Computed values

When rocksalt RbH(1 1 0) surface in Fm-3m (film 8.4 angstroms in thickness) is calculated with PBE+D4, the E_vac − E_CBM is 0.78 eV. When SnSi2Ge3(11-20) surface in P3m1 (slab thickness 4.0 Å, H-passivated) is calculated with GGA-PBEsol, the E_vac − E_CBM is 3.00 eV.